a-InGaO (In:Ga = 2:1), Ga atom (bonded to 6 O; 3.48 Å from the defect) at an O vacancy holding one H (charge -1; as H on metal; the missing O was bonded to 2 In and 1 Ga; nearest metals Ga at 1.9 Å, In at 2.1 Å, In at 2.3 Å, In at 3.2 Å and Ga at 3.3 Å) by LAK on r²SCAN geometries (remark: such values missed their lab check; a learned potential made the glass; metals trap two of the electrons, and in HSE06 such forms are almost never as stable as charge +1) -> C_Q(⁷¹Ga) 27.1 MHz
a-InGaZnO (In:Ga:Zn = 1:4:1), Ga atom (bonded to 4 O; 3.33 Å from the defect) at an O vacancy holding two H (charge 0; as two H on metals; the missing O was bonded to 3 Ga and 1 Zn; nearest metals Ga at 1.7 Å, Ga at 2.0 Å, Ga at 2.4 Å, Zn at 2.7 Å and Ga at 3.5 Å) by DFT (r2SCAN) (remark: such values missed their lab check; a learned potential made the glass) -> C_Q(⁷¹Ga) 10.9 MHz, electric-field-gradient (EFG) asymmetry η 0.65